We ran r²SCAN+rVV10//rev-vdW-DF2 on cyclo[C(C(C)(CH2))CHCHC(CH2)CHCH] adsorbed on Ru(0001) (remark: the same calculation in rev-vdW-DF2 missed its lab check) and found that its ΔE_form (ref. CH4(g) and H2(g)) is 8.77 eV.

We ran harmonic transition-state theory on rev-vdW-DF2 on the reaction Mo(CH2CHCH2)Cp(CO)2* → MoCp(CO)2* + CH2CHCH2* on Mo(110) precovered with 1.7 (Cp) per nm² (slab area 1.75 × 10⁻¹⁴ cm² per cell) (remark: this method missed its lab check on clean surfaces' barriers; an adsorbed state may be short-lived; no saddle, as the path falls straight to the products; may be too fast, as any rise to the separated fragments isn't counted) and found that its log10(k_f/s⁻¹) at 200 °C is 12.2, its log10(k_f/s⁻¹) at 300 °C is 12.3 and its log10(k_f/s⁻¹) at 400 °C is 12.4.

When the point defect Ge_{B} in cubic boron arsenide ([defect] = 1×10²⁰ cm⁻³, q = +1, ignoring scattering from mobile carriers) is calculated with HSE06 (partly with r²SCAN force constants) + T-matrix and Boltzmann transport (remark: the same calculation in r2SCAN missed its lab check on dopants that give free carriers; from a small supercell, whose images affect the defect strongly), the k_L (T = 300 K, boundary scattering length 20 nm) is 20.0 W/(m·K), the k_L (T = 300 K, boundary scattering length 100 nm) is 57.5 W/(m·K) and the k_L (T = 300 K, boundary scattering length 1000 nm) is 124 W/(m·K).

When an In atom (bonded to 6 O; 2.81 Å from the defect) at interstitial H (charge -1; as H on metal; nearest metals Ga at 1.6 Å, In at 2.5 Å, In at 2.8 Å, In at 3.1 Å and Ga at 3.2 Å) in InGaZnO4 in the amorphous state is calculated with DFT-r2SCAN (remark: such values missed their lab check, which had only other elements; a learned potential made the glass; usually not the lowest form at this charge), the quadrupole coupling constant C_Q of ¹¹⁵In is 171 MHz and the η (EFG) is 0.24.